## AlInNSb (P3m1, no. 156), uniaxially strained by +2% along [0001]
r²SCAN+SOC results
cell volume per atom: 21.8 Å3/atom